First-principles data

crystal  symmetry  case  theory  result
Rb2(N3)Br  No. 139  gap: HSE06  the Bethe-Salpeter equation (on r2SCAN's bands)  BSE binding energy of the lowest singlet exciton 3.418 eV; energy separation from S_1 to the first bright excitonic state 2621 meV; energy of the first non-dark singlet exciton relative to the lowest singlet 2621 meV; singlet–triplet exchange splitting of the lowest exciton 1069.9 meV
K4HfTiO6  Cm  gap: HSE06  the Bethe-Salpeter equation (on r2SCAN's bands)  BSE binding energy of the lowest singlet exciton 1.854 eV; energy separation from S_1 to the first bright excitonic state 0.000 meV; energy of the first non-dark singlet exciton relative to the lowest singlet 0.000 meV; total oscillator strength density of the lowest-lying bright exciton 0.10 per nm³; oscillator strength of the first bright exciton along its strongest polarization direction 0.2 per nm³; singlet–triplet exchange splitting of the lowest exciton 90.6 meV
Hg2ZnCl4  No. 62  -  the Bethe-Salpeter equation (on r2SCAN's bands)  BSE binding energy of the lowest singlet exciton 0.654 eV; energy separation from S_1 to the first bright excitonic state 0.000 meV; energy of the first non-dark singlet exciton relative to the lowest singlet 0.000 meV; total oscillator strength density of the lowest-lying bright exciton 1.31 per nm³; oscillator strength of the first bright exciton along its strongest polarization direction 3.9 per nm³; singlet–triplet exchange splitting of the lowest exciton 510.2 meV
TlF-I  -  -  the Bethe-Salpeter equation (on r2SCAN's bands)  BSE binding energy of the lowest singlet exciton 0.335 eV; energy separation from S_1 to the first bright excitonic state 0.000 meV; total oscillator strength density of the lowest-lying bright exciton 5.50 per nm³